orthorhombic NiSi (Pnma, no. 62), r2SCAN-optimized geometry with lattice parameters b < a < c
functional: r2SCAN
areal ballistic conductance for transport normal to the (111) plane: 0.612 ×10¹⁵ S/m²

BaRh2Ge2 (I4/mmm), r2SCAN structure
functional: r2SCAN
areal ballistic conductance for transport normal to the (001) plane: 0.267 ×10¹⁵ S/m²
areal ballistic conductance for transport normal to the (100) plane: 0.204 ×10¹⁵ S/m²
areal ballistic conductance for transport normal to the (110) plane: 0.208 ×10¹⁵ S/m²
areal ballistic conductance for transport normal to the (101) plane: 0.230 ×10¹⁵ S/m²
areal ballistic conductance for transport normal to the (111) plane: 0.219 ×10¹⁵ S/m²

B32 CdLi, DFT-r2SCAN optimised crystal structure
functional: HSE06
areal ballistic conductance for transport normal to the (001) plane: 0.752 ×10¹⁵ S/m²
areal ballistic conductance for transport normal to the (110) plane: 0.730 ×10¹⁵ S/m²
areal ballistic conductance for transport normal to the (111) plane: 0.756 ×10¹⁵ S/m²

Al3Ni2La (Cmcm, no. 63), crystal structure from r²SCAN, lattice constants ordered c < b < a
functional: r2SCAN with spin–orbit coupling
areal ballistic conductance for transport normal to the (001) plane: 0.347 ×10¹⁵ S/m²
areal ballistic conductance for transport normal to the (100) plane: 0.435 ×10¹⁵ S/m²
areal ballistic conductance for transport normal to the (010) plane: 0.367 ×10¹⁵ S/m²
areal ballistic conductance for transport normal to the (110) plane: 0.400 ×10¹⁵ S/m²
areal ballistic conductance for transport normal to the (101) plane: 0.364 ×10¹⁵ S/m²
areal ballistic conductance for transport normal to the (011) plane: 0.336 ×10¹⁵ S/m²

Lu5Si3 (P63/mcm), r2SCAN structure
functional: HSE06
areal ballistic conductance for transport normal to the (0001) plane: 0.228 ×10¹⁵ S/m²
areal ballistic conductance for transport normal to the (10-10) plane: 0.190 ×10¹⁵ S/m²
areal ballistic conductance for transport normal to the (11-20) plane: 0.191 ×10¹⁵ S/m²
areal ballistic conductance for transport normal to the (10-11) plane: 0.219 ×10¹⁵ S/m²

In2IrSr (Cmcm, no. 63), at the r2SCAN equilibrium geometry, lattice constants ordered a < c < b
functional: PBEsol
areal ballistic conductance for transport normal to the (111) plane: 0.484 ×10¹⁵ S/m²

Ru6ScP4 (P-6m2, no. 187), DFT-r2SCAN optimised crystal structure
functional: r2SCAN
areal ballistic conductance for transport normal to the (0001) plane: 0.601 ×10¹⁵ S/m²
areal ballistic conductance for transport normal to the (10-10) plane: 0.241 ×10¹⁵ S/m²
areal ballistic conductance for transport normal to the (11-20) plane: 0.241 ×10¹⁵ S/m²
areal ballistic conductance for transport normal to the (10-11) plane: 0.522 ×10¹⁵ S/m²

L12 Pt3Zn (Pm-3m), r2SCAN structure
functional: LAK
areal ballistic conductance for transport normal to the (001) plane: 1.12 ×10¹⁵ S/m²
areal ballistic conductance for transport normal to the (110) plane: 1.13 ×10¹⁵ S/m²
areal ballistic conductance for transport normal to the (111) plane: 1.15 ×10¹⁵ S/m²

ZrIr3B4 (P63/m), r2SCAN structure
functional: r2SCAN with spin–orbit coupling
areal ballistic conductance for transport normal to the (0001) plane: 0.512 ×10¹⁵ S/m²
areal ballistic conductance for transport normal to the (10-10) plane: 0.283 ×10¹⁵ S/m²
areal ballistic conductance for transport normal to the (11-20) plane: 0.282 ×10¹⁵ S/m²
areal ballistic conductance for transport normal to the (10-11) plane: 0.475 ×10¹⁵ S/m²

D019 SnMg3, DFT-r2SCAN optimised crystal structure
functional: HSE06
areal ballistic conductance for transport normal to the (0001) plane: 0.728 ×10¹⁵ S/m²
areal ballistic conductance for transport normal to the (10-10) plane: 0.617 ×10¹⁵ S/m²
areal ballistic conductance for transport normal to the (11-20) plane: 0.626 ×10¹⁵ S/m²
areal ballistic conductance for transport normal to the (10-11) plane: 0.686 ×10¹⁵ S/m²

beta-Cu4Ti, r2SCAN-optimized geometry with lattice parameters b < a < c
functional: HSE06
areal ballistic conductance for transport normal to the (111) plane: 0.461 ×10¹⁵ S/m²

Pd3Ca2Ge (R-3m, no. 166)
functional: RPBE
remark: not checked against measurements
areal ballistic conductance for transport normal to the (0001) plane: 0.453 ×10¹⁵ S/m²
areal ballistic conductance for transport normal to the (10-10) plane: 0.298 ×10¹⁵ S/m²
areal ballistic conductance for transport normal to the (11-20) plane: 0.301 ×10¹⁵ S/m²
areal ballistic conductance for transport normal to the (10-11) plane: 0.317 ×10¹⁵ S/m²
average Sharvin conductance per unit area over all plane orientations: 0.361 ×10¹⁵ S/m²

Sn2ZnLu (P4/nmm, no. 129), DFT-r2SCAN optimised crystal structure
functional: HSE06
areal ballistic conductance for transport normal to the (001) plane: 0.408 ×10¹⁵ S/m²
areal ballistic conductance for transport normal to the (100) plane: 0.591 ×10¹⁵ S/m²
areal ballistic conductance for transport normal to the (110) plane: 0.546 ×10¹⁵ S/m²
areal ballistic conductance for transport normal to the (101) plane: 0.568 ×10¹⁵ S/m²
areal ballistic conductance for transport normal to the (111) plane: 0.537 ×10¹⁵ S/m²

PdLi (P-6m2, no. 187), DFT-r2SCAN optimised crystal structure
functional: HSE06
areal ballistic conductance for transport normal to the (0001) plane: 0.274 ×10¹⁵ S/m²
areal ballistic conductance for transport normal to the (10-10) plane: 0.682 ×10¹⁵ S/m²
areal ballistic conductance for transport normal to the (11-20) plane: 0.731 ×10¹⁵ S/m²
areal ballistic conductance for transport normal to the (10-11) plane: 0.618 ×10¹⁵ S/m²

SrAg5 (P6/mmm)
functional: r2SCAN with spin–orbit coupling
remark: not checked against measurements
areal ballistic conductance for transport normal to the (0001) plane: 0.757 ×10¹⁵ S/m²
areal ballistic conductance for transport normal to the (10-10) plane: 0.521 ×10¹⁵ S/m²
areal ballistic conductance for transport normal to the (11-20) plane: 0.534 ×10¹⁵ S/m²
areal ballistic conductance for transport normal to the (10-11) plane: 0.696 ×10¹⁵ S/m²
average Sharvin conductance per unit area over all plane orientations: 0.626 ×10¹⁵ S/m²

L12 Cu3Pd, DFT-r2SCAN optimised crystal structure
functional: PBEsol
areal ballistic conductance for transport normal to the (001) plane: 0.881 ×10¹⁵ S/m²
areal ballistic conductance for transport normal to the (110) plane: 0.951 ×10¹⁵ S/m²
areal ballistic conductance for transport normal to the (111) plane: 0.926 ×10¹⁵ S/m²